Computed values

formula & symmetry & method & result & expt. \\
\hline
Sc₃Sb₂Te & P3̄m1 & r²SCAN & density 5.49 g/cm³; energy above competing phases 21 meV/atom; cohesive energy 4.45 eV/atom; states at Fermi level 0.36 per eV per atom & - \\
β-NaMnO₂ & - & r2SCAN+U & density 4.23 g/cm³; energy above competing phases -65 meV/atom & density 4.2 g/cm³ (β) \\
K₃SbSe₄ & R3c & r2SCAN+rVV10 & density 3.67 g/cm³; energy above competing phases -30 meV/atom; cohesive energy 3.07 eV/atom & - \\
As₃Se₂ & C2/m & rev-vdW-DF2 & density 4.63 g/cm³; energy above competing phases 122 meV/atom; states at Fermi level 0.01 per eV per atom & - \\
CuHgInTe₃ (copper mercury indium telluride) & C222₁ & r2SCAN+rVV10 & density 6.72 g/cm³; energy above competing phases 1 meV/atom; cohesive energy 2.78 eV/atom & - \\
Ti5Al2C3 & R-3m & r²SCAN & density 4.16 g/cm³; energy above competing phases 0 meV/atom; cohesive energy 6.19 eV/atom; states at Fermi level 0.31 per eV per atom & - \\
U₂CoGe₂ (uranium cobalt germanide) & C2/m & r²SCAN & density 11.66 g/cm³; energy above competing phases 37 meV/atom; cohesive energy 5.04 eV/atom; states at Fermi level 0.82 per eV per atom & - \\
hexagonal MnNiGa & P6₃/mmc & r²SCAN & density 7.84 g/cm³; energy above competing phases -29 meV/atom; cohesive energy 3.93 eV/atom; states at Fermi level 0.39 per eV per atom & - \\
Zn3In2S6 & P3m1 & r2SCAN+rVV10 & density 4.38 g/cm³; energy above competing phases 78 meV/atom; cohesive energy 3.43 eV/atom & Zn3In2S6 (hexagonal): density 4.23 g/cm³ \\
CaIr₂O₆ (calcium iridium oxide) & P3̄1m & r²SCAN & density 7.46 g/cm³; energy above competing phases 15 meV/atom; cohesive energy 5.11 eV/atom & - \\
CaHoCd4 & P6/mmm & r²SCAN & density 7.22 g/cm³; energy above competing phases -10 meV/atom; states at Fermi level 0.43 per eV per atom & - \\
BiAsSe₃ & Pnma & rev-vdW-DF2 & density 6.51 g/cm³; energy above competing phases 39 meV/atom & - \\
rock-salt YS & Fm-3m & r2SCAN+rVV10 & density 4.81 g/cm³; cohesive energy 6.02 eV/atom; states at Fermi level 0.442 per eV per atom & density 4.95 g/cm³ (cubic, theoretical density) \\
Pt₃SiC₃₂S₁₆F₄₈ & P1̄ & r2SCAN+D4 & density 2.79 g/cm³; energy above competing phases 219 meV/atom & - \\
Pd₈C (palladium carbide) & Fm3̄m & r²SCAN & density 11.23 g/cm³; cohesive energy 4.43 eV/atom; states at Fermi level 0.613 per eV per atom & - \\
SnTe₅ (tin telluride) & P2/m & r²SCAN & density 6.31 g/cm³; energy above competing phases 51 meV/atom; cohesive energy 2.47 eV/atom; states at Fermi level 0.38 per eV per atom & - \\